DFT results

[r2SCAN+rVV10] hexagonal 2H-MoSe₂ (P63/mmc) with Mo sites 4.17% occupied by Sn (6.7×10²⁰ dopants/cm³), layered bulk, ordered neutral dopant array, undoped-host r2SCAN+rVV10 cell, -6m2 site (remark: not checked against measurements): average Sn nearest-neighbor distance = 2.666 angstrom, distance of Sn from the ideal lattice position = 0.00 angstrom, magnetic moment per dopant atom = 2 μB, mean NN distance dNN of the replaced atom (undoped host) = 2.530 angstrom
[r2SCAN+rVV10//rev-vdW-DF2] Ni(CO)₄(ads) → Ni(CO)₃(ads) + CO(ads) on δ-Ni₂Si(100) with Ni termination, axes b < a < c (remark: this method puts whole depositions too far uphill): reaction energy for separately adsorbed reactants and products = -2.14 eV
[HSE06 on r2SCAN geometries] In-Ga-Zn oxide (amorphous, 10:1:1 metal atomic ratio), O atom (bonded to 3 In and 1 Zn; 3.15 Å from the defect) at interstitial H (charge +1; as a hydroxyl; nearest metals In at 2.7 Å, In at 2.7 Å, In at 2.9 Å, Zn at 3.1 Å and In at 3.1 Å) (remark: such values missed their lab check; a learned potential made the glass): ¹⁷O quadrupole coupling C_Q (eQV_zz/h) = 3.82 MHz
[PBEsol on r2SCAN geometries] hexagonal Os (space group P6₃/mmc), Sb replacing Os at the I2 fault, (0001) plane, (remark: not checked against measurements; the reference site may not be converged): segregation energy at the site closest to the fault plane (negative = bound) = -0.953 eV
[DFT-r2SCAN] substitutional O on the C sublattice with added H, close to the interface of SiO₂ on 4H-SiC(112̄0), distance 2.5 Å from interface 1 into 4H-SiC (remark: one site in one model; a metastable level in HSE06; the same calculation in HSE06 missed its lab check): +1/0 CTL referenced to the 4H-SiC VBM = 2.53 eV, 0/-1 CTL referenced to the 4H-SiC VBM = 2.01 eV
[ωB97X-D3(BJ)] gaseous AlH(CH3N(CH3)NH)(CH3): electric dipole moment = 2.94 D
[r2SCAN + T-matrix and Boltzmann transport] GaAs, nickel at the gallium position, charge state 0, 3 unpaired spins, defect concentration 1e20 cm⁻³ (remark: this method missed its lab check; leaves out scattering by the defect's spin or reorientation): average phonon-defect relaxation rate 1/τ at 0.5 THz, mass mismatch only = 0.00028 ns⁻¹, average phonon-defect relaxation rate 1/τ at 1 THz, mass mismatch only = 0.0053 ns⁻¹, average phonon-defect relaxation rate 1/τ at 1.5 THz, mass mismatch only = 0.041 ns⁻¹, average phonon-defect relaxation rate 1/τ at 2 THz, mass mismatch only = 0.31 ns⁻¹, average phonon-defect relaxation rate 1/τ at 3 THz, mass mismatch only = 1.3 ns⁻¹, average phonon-defect relaxation rate 1/τ at 4 THz, mass mismatch only = 0.20 ns⁻¹
[BEEF-vdW on rescaled rev-vdW-DF2 geometries] outward diffusive transport of fluorine at the stepped (211)-oriented Rh surface, surface coverage of 5.6 F atoms per nm², 4 per supercell, most weakly adsorbed atom going from its most favorable site no deeper than 2.15 Å to its most favorable surface site, the rest left on the surface (remark: not checked against measurements; metastable, as a structure with a displaced host atom lies lower; the saddle leads to a state with a displaced host atom): overall activation barrier Ea (not ZPE-corrected) = 0.00 eV
[rev-vdW-DF2//r2SCAN+rVV10] (101) face of α-cristobalite (SiO₂) bearing 4.9 single silanols (≡Si–OH) per square nanometre, reaction O-GaEt(OH)* + H2O → O-Ga(OH)2* + C2H6 (co-reactant's ligand exchange; following O-H* + GaEt3 → O-GaEt2* + C2H6 and then O-GaEt2* + H2O → O-GaEt(OH)* + C2H6; the grafted Ga is bonded to one O and one OH of the surface), cell area 1.63 nm² (remark: not checked against measurements): net energy change from isolated reactants to isolated products = 0.04 eV, final-state energy with the by-product desorbed, referenced to the isolated reactants (best site found) = -0.49 eV, reaction energy from isolated reactants to adsorbed products (before desorption) = -0.25 eV, desorption energy of the gas-phase product = 0.29 eV
[r2SCAN ΔSCF on r2SCAN+rVV10 geometries] hydroxyl-terminated monoclinic HfO₂ (1̄11) (terminal OH: 2.3 nm⁻², bridging OH: 2.3 nm⁻², H₂O: 2.3 nm⁻²), surface O atom (bonded to H and Hf, and to Ga of the adsorbate; accepting an H bond from O; 0.3 Å below the adsorbate-free surface's top heavy atom) beside the adsorbed product of the step O-H* + GaMe3 → O-GaMe2* + CH4, surface coverage 0.76 nm⁻² (remark: its lab check passed, but had no case like this; the product may have lower forms): O 1s binding energy (referenced to the vacuum level of the adsorbate-free surface, calibrated to one measured line) = 536.64 eV, binding energy offset of the oxygen 1s photoemission peak from the substrate's own peak = 1.90 eV, O 1s initial-state shift vs. the substrate line = 0.93 eV, final-state component of the O 1s CLS (referenced to the substrate line) = 0.97 eV
[r2SCAN molecular dynamics] initially bare Mo(110), then modified (added H: 3.6 per nm²), recoil ejection of MoH from the surface, kick along the outward normal to the group MoH as a whole with ligands that it shared with its neighbours, which has 10 Mo-Mo and 2 H-Mo bonds to the surface and whose Mo lies 1.07 Å below the highest atom, 0.84 nm² cell at 0 K, one trajectory after a recoil of 8.011 eV, the departing fragment being the kicked atoms with any ligands that hung on them, less any that have broken away: magnetization inside the outgoing fragment's atomic spheres at 143.49 fs = 4.46 μB, magnetization inside the outgoing fragment's atomic spheres at 189.5 fs = 4.53 μB, magnetization inside the outgoing fragment's atomic spheres at 242.23 fs = 4.55 μB
[harmonic transition-state theory on r2SCAN+rVV10//rev-vdW-DF2] Ir(CH₂CHCH₂)₃* → Ir(CH₂CHCH₂)₂* + CH₂CHCH₂* on Ir(211) precovered with 7.7 O atoms/nm², supercell area of 1.82 nm² (remark: the same calculation in rev-vdW-DF2 missed its lab check on clean surfaces' barriers; may be too fast, as any rise to the separated fragments isn't counted): base-10 logarithm of the forward reaction rate constant in s⁻¹ at 200 °C = 8.1, base-10 logarithm of the forward reaction rate constant in s⁻¹ at 300 °C = 8.8, base-10 logarithm of the forward reaction rate constant in s⁻¹ at 400 °C = 9.3, log10 of the reactive sticking coefficient at 300 °C, neglecting site blocking by the layer = 0.0